Calculated properties

the gas-phase abstraction Ru(cymene)(chd) + OH → Ru(cyclo[C(CH(CH3)2)CHCHC(CH2)CHCH])(chd) + H2O, chd: 1,3-cyclohexadiene, cymene: p-cymene by ωB97M-V//ωB97X-D3(BJ) (remark: this method missed its lab check on activation energies) => enthalpy of activation at 298 K (doublet pathway, from separated reactants) -54.7 kJ mol⁻¹
the gas-phase reaction SbH2Ph → SbH + C6H6 by PBE0-D3(BJ) (remark: not checked against measurements; the products need a change of spin) => Δ‡H at 298 K (one step) 136.9 kJ mol⁻¹, one-step entropy change on activation at 298 K and 1 bar -14 J/(mol K)
gas-phase reaction PH2(tBu) + H2O → PH(tBu)(OH) + H2 by PBE0-D3(BJ) (remark: not checked against measurements; the barrier from the reactants' complex may be much higher) => ΔH‡ (298 K), one step, relative to separated reactants 243.4 kJ mol⁻¹, entropy of activation at 298 K and 1 bar (elementary step, from separated reactants) -151 J/(mol K)
gas-phase reaction MgMe2 + H2O → MgMe(OH) + CH4 by CCSD(T)//PBE0-D3(BJ) (remark: not checked against measurements; the reactants first form a complex; the barrier from the reactants' complex may be much higher) => ΔH‡ (298 K), one step, relative to separated reactants -31.7 kJ mol⁻¹
the gas-phase reaction GaCl2(OMe) → GaHCl2 + HCHO by ωB97M(2)//PBE0-D3(BJ) (remark: not checked against measurements) => Δ‡H at 298 K (one step) 163.7 kJ mol⁻¹
gas-phase reaction BH3 + NH3 → BH2(NH2) + H2 by CCSD(T)//PBE0-D3(BJ) (remark: not checked against measurements; the barrier from the reactants' complex may be much higher) => ΔH‡ (298 K), one step, relative to separated reactants 38.2 kJ mol⁻¹
gas-phase reaction Ru(C2H5)Cp(CO) + SiH(OSiH3)3 → RuH(Si(OSiH3)3)(C2H5)Cp(CO), second reactant: a molecular model of a hydride; surface modeled: silica by ωB97M-V//ωB97X-D3(BJ) (remark: not checked against measurements) => ΔH‡(298 K) relative to separated reactants on the singlet surface 34.9 kJ mol⁻¹
gas-phase reaction H2O + Si(OCH3)(OSiH3)3 → CH3OH + Si(OH)(OSiH3)3, second reactant: a molecular model of a methoxy group; surface modeled: silica by PW6B95-D3(BJ)//ωB97X-D3(BJ) (remark: not checked against measurements) => ΔH‡(298 K) relative to separated reactants on the singlet surface 79.8 kJ mol⁻¹
the gas-phase ligand exchange SiH2I2 + Al(CH3)3 → SiHI2CH3 + AlH(CH3)2 by r²SCAN-D4//ωB97X-D3(BJ) (remark: not checked against measurements) => ΔH‡(298 K) relative to separated reactants on the singlet surface 50.4 kJ mol⁻¹
the gas-phase oxidative addition Co(CH2CHCH2)(CO)2 + SiH2Cl2 → Co(CH2CHCH2)(SiH2Cl)Cl(CO)2 by PW6B95-D3(BJ)//ωB97X-D3(BJ) (remark: the same calculation in ωB97M-V missed its lab check on activation energies) => ΔH‡(298 K) relative to separated reactants on the singlet surface 51.5 kJ mol⁻¹
gas-phase reaction NiCp2 + NH3 → NiCp(NH2) + CpH by ωB97M(2)//PBE0-D3(BJ) (remark: not checked against measurements; the barrier from the reactants' complex may be much higher) => ΔH‡ (298 K), one step, relative to separated reactants 168.4 kJ mol⁻¹
gas-phase reaction Ni(EtCp)2 + H2O → Ni(EtCp)(OH) + EtCpH by ωB97M(2)//PBE0-D3(BJ) (remark: not checked against measurements; the barrier from the reactants' complex may be much higher) => ΔH‡ (298 K), one step, relative to separated reactants 128.2 kJ mol⁻¹
gas-phase reaction InH2(NEt2) → InH3 + EtN=CHMe by ωB97M-V//PBE0-D3(BJ) in PySCF (remark: not checked against measurements) => Δ‡H at 298 K (one step) 122.0 kJ mol⁻¹
WF5 + SiCl3F abstraction channel of the gas-phase WF6 + SiCl3 reaction by PW6B95-D3(BJ)//ωB97X-D3(BJ) (remark: the same calculation in ωB97M-V missed its lab check on activation energies; strong spin-orbit coupling is left out) => enthalpy of activation at 298 K (doublet pathway, from separated reactants) -3.0 kJ mol⁻¹
the gas-phase reaction GaH2(NMe2) → GaH + HNMe2 by ωB97M-V//PBE0-D3(BJ) (remark: not checked against measurements) => Δ‡H at 298 K (one step) 253.2 kJ mol⁻¹, GTS − G_reactants at 298 K and 1 bar, single step 249 kJ mol⁻¹, GTS − G_reactants at 500 K and 1 bar, single step 247 kJ mol⁻¹, GTS − G_reactants at 700 K and 1 bar, single step 245 kJ mol⁻¹
the gas-phase reaction Si(CH3)3(NHSi(CH3)3) + cyclo[OSiH2OSiH2OSiH2OSiH2] → Si(CH3)3(NHSiH2OSiH2OSiH2OSiH2OSi(CH3)3), second reactant: a molecular model of a siloxane ring of four Si; surface modeled: silica by PBE0-D3(BJ)//ωB97X-D3(BJ) (remark: not checked against measurements) => ΔH‡(298 K) relative to separated reactants on the singlet surface 107.3 kJ mol⁻¹
gas-phase reaction CuCp + H2O → Cu(OH) + CpH by CCSD(T)//PBE0-D3(BJ) (remark: not checked against measurements; the saddle lies below the separated products; the barrier from the reactants' complex may be much higher) => ΔH‡ (298 K), one step, relative to separated reactants 12.5 kJ mol⁻¹
gas-phase reaction SiBr2I2 → SiBr2 + I2 by optB88-vdW//PBE0-D3(BJ) (remark: the same calculation in ωB97M-V missed its lab check on main-group barriers) => one-step enthalpy of activation, 298 K 247.5 kJ mol⁻¹
gas-phase reaction HfCpCl3 + cyclo[CH2SiH2CH2SiH2] → Hf(CH2SiH2CH2SiH2(cyclo[CHCHCHCHCH]))Cl3, second reactant: a molecular model of a carbosilane ring of two Si; surface modeled: a low-k organosilicate by ωB97M-V//ωB97X-D3(BJ) (remark: not checked against measurements; another of the model's groups binds in the highest saddle, which may lie too low) => ΔH‡(298 K) relative to separated reactants on the singlet surface 211.6 kJ mol⁻¹
gas-phase reaction cyclo[C(CH2CH3)(SiH3)CHCHCHCH] → cyclo[C(CHCH3)CHCHCHCH] + SiH4 by optB88-vdW//PBE0-D3(BJ) (remark: the same calculation in ωB97M-V missed its lab check on main-group barriers) => one-step enthalpy of activation, 298 K 256.9 kJ mol⁻¹
gas-phase reaction Zn(C2H5)(acac) → Zn(C2H5)(CH3) + CH3C(O)CHCO, acac: acetylacetonate by PBE0-D3(BJ) (remark: the same calculation in ωB97M-V missed its lab check on main-group barriers; a bond opens before this saddle, over an unknown barrier) => one-step enthalpy of activation, 298 K 242.5 kJ mol⁻¹, activation entropy of an individual reaction step at 298 K and 1 bar 9 J/(mol K)
gas-phase abstraction reaction of H atoms with Si(OCH3)4 to give Si(OCH2)(OCH3)3 and H2 by PBE0-D3(BJ)//ωB97X-D3(BJ) (remark: the same calculation in ωB97M-V missed its lab check on activation energies) => enthalpy of activation at 298 K (doublet pathway, from separated reactants) 13.3 kJ mol⁻¹
the gas-phase reaction Zr(N(CH3)2)4 + SiH3NHSiH3 → Zr(N(SiH3)2)(N(CH3)2)3 + HN(CH3)2, second reactant: a molecular model of an imide bridge; surface modeled: silicon nitride by PBE0-D3(BJ)//ωB97X-D3(BJ) (remark: not checked against measurements) => ΔH‡(298 K) relative to separated reactants on the singlet surface -18.7 kJ mol⁻¹
gas-phase reaction Si(CH3)3(OCH3) + Si(OH)(OSiH3)3 → Si(CH3)3(OSi(OSiH3)3) + CH3OH, second reactant: a molecular model of a lone silanol; surface modeled: silica by r²SCAN-D4//ωB97X-D3(BJ) (remark: not checked against measurements) => ΔH‡(298 K) relative to separated reactants on the singlet surface 84.9 kJ mol⁻¹